In2AuAgZr8 in C2/m by MACE-MPA-0 (machine-learned potential) → K_0 97 GPa
Cu2CaO3 in Cmmm by r²SCAN → volume per atom 12 Å³ per atom
B4NPAs2 in Pm by r²SCAN (remark: without LO-TO splitting) → maximum zone-center phonon frequency (no LO-TO splitting) 856 cm⁻¹
BiYNa2Te4 in P2/m by PET-MAD-S 1.6 (machine-learned potential) → polycrystalline shear modulus in the Voigt-Reuss-Hill approximation 18.13 GPa, aggregate Young's modulus Y (VRH) 45.24 GPa, max. Γ phonon freq. (computed cell) 171.0 cm⁻¹, VRH Poisson's ratio 0.248, speed of sound (longitudinal, polycrystalline) 3.143 km s⁻¹, isotropic aggregate V_S 1.820 km s⁻¹